r2SCAN, at 300 K with vibrations predicts that the vanadium arsenide VAs in Cmcm, orthorhombic has a V(300 K) from r2SCAN with phonon contributions of 16.55 Å³/atom.
r2SCAN, at 300 K with vibrations gives the strontium rhodium phosphide SrRh5P2 in Immm, orthorhombic a V(300 K) from r2SCAN with phonon contributions of 15.96 Å³/atom.